Calculated properties

crystal	symmetry	theory	O EFG V_zz [10²¹ V/m²]	field-gradient asymmetry (V_xx − V_yy)/V_zz at the O nucleus	¹⁷O quadrupolar coupling constant [MHz]
Cs2 Cu1 O2	I4/mmm, no. 139	r2SCAN	1.08	0.00	0.667